According to DFT-HSE06, rhombohedral V₂IrC [R3m, rhombohedral] (uniaxially strained by +0.5% along [112̄0]) has a calculated energy gap of 0.00 eV.